DFT results

According to r2SCAN+rVV10, the reaction Hf-O + H2O → Hf-OH + H-O of one molecule with one Hf-O bond in HfO₂ glass (at one 2.21 Å bond picked as typical, with the attacked Hf bonded to 6 O, and the leaving O to 4 Hf at angles of 92°, 97° and 121° to the bond, at the transition state) (remark: a learned potential made the glass; other bonds change too) has a distance from the attacked Hf to the leaving O of 2.49 Å, a distance from the attacked Hf to the molecule's O of 2.41 Å, a distance from the molecule's O to the transferred H of 1.12 Å and a distance from the leaving O to the transferred H of 1.24 Å.
According to r2SCAN+rVV10, the reaction Hf-O + NH3 → Hf-NH2 + H-O of one molecule with one Hf-O bond in amorphous HfSiO4 (at one 1.97 Å bond picked for a low transition state and for a low product, with the attacked Hf bonded to 6 O, and the leaving O to 2 Hf at an angle of 107° to the bond, with the molecule beside it, before it reacts) (remark: a learned potential made the glass; other bonds change too) has a distance from the attacked Hf to the leaving O of 1.96 Å, a distance from the attacked Hf to the molecule's N of 3.59 Å, a distance from the molecule's N to the transferred H of 1.02 Å and a distance from the leaving O to the transferred H of 2.80 Å.